{"compound": "VTi2HfSe8", "space_group": "P2/m, #10", "method": "DFT (PBE)", "remark": "doubtful: the average over energy may be far from the value at the Fermi level itself, and can even change the other way", "density of states within about 0.4 eV of the Fermi level [states/eV per atom]": 0.387}
{"compound": "Ni3PdGeSi", "space_group": "Pmma, #51", "system": "external pressure of 1.5 GPa", "method": "revPBE", "density of states within about 0.4 eV of the Fermi level [states/eV per atom]": 0.581}
{"compound": "NbTaHf2N4", "space_group": "P-6m2, #187", "system": "P-6m2 ordered phase, 20% dissimilar pairs", "method": "DFT (PBEsol)", "density of states within about 0.4 eV of the Fermi level [states/eV per atom]": 0.311, "energy relative to the P3m1 order with 20% unlike pairs [meV/atom]": 5.026}
{"compound": "Cr3NbTa4C4", "space_group": "Pm, #6", "system": "lattice fixed to that of Ta4NbMo3C4", "method": "DFT (PBEsol)", "density of states within about 0.4 eV of the Fermi level [states/eV per atom]": 0.597}
{"compound": "MoTiP", "space_group": "Pmn21, #31", "system": "+2.4% biaxial strain parallel to (001), zero out-of-plane strain", "method": "optB86b-vdW", "density of states within about 0.4 eV of the Fermi level [states/eV per atom]": 0.610}
{"compound": "Ni13Y3B2", "space_group": "P6/mmm, #191", "system": "external pressure of 3 GPa", "method": "DFT (PBEsol)", "density of states within about 0.4 eV of the Fermi level [states/eV per atom]": 0.760, "spin polarisation near the Fermi level [%]": -10.78, "largest spin moment on one atom [μB]": 0.183}
{"compound": "VTa3Se10", "space_group": "Cm, #8", "system": "ε_biax = -1% in the (001) plane", "method": "DFT (PBE)", "density of states within about 0.4 eV of the Fermi level [states/eV per atom]": 0.557, "energy relative to the unstrained cell [meV/atom]": 1.360, "mean in-plane stress, positive in tension [GPa]": -0.687}
{"compound": "CrMo7N8", "space_group": "P3m1, #156", "system": "ε_biax = +3.6% in the (0001) plane", "method": "TPSS", "remark": "doubtful: the average over energy may be far from the value at the Fermi level itself, and can even change the other way", "density of states within about 0.4 eV of the Fermi level [states/eV per atom]": 0.411}
{"compound": "TaWMo2S8", "space_group": "Imm2", "system": "+2.4% biaxial strain in the (010) plane", "method": "PBE+D3(BJ)", "density of states within about 0.4 eV of the Fermi level [states/eV per atom]": 0.212, "energy relative to the unstrained cell [meV/atom]": 17.02, "mean in-plane stress, positive in tension [GPa]": 6.158}
{"compound": "MgHgTe10", "space_group": "C2/m", "method": "DFT (r2SCAN)", "density of states within about 0.4 eV of the Fermi level [states/eV per atom]": 0.283}
{"compound": "WTaTiN3", "space_group": "Pm, #6", "method": "optB88-vdW", "density of states within about 0.4 eV of the Fermi level [states/eV per atom]": 0.215}
{"compound": "WTiN2", "space_group": "P-6m2, #187", "system": "P-6m2 ordered phase, 25% dissimilar pairs", "method": "DFT (PBEsol)", "density of states within about 0.4 eV of the Fermi level [states/eV per atom]": 0.247, "energy relative to the P-6m2 order with 8% unlike pairs [meV/atom]": -177.6}